DFT results

Ru7Al (I4/mmm) / DFT-HSE06 / formation energy 0.01 eV atom⁻¹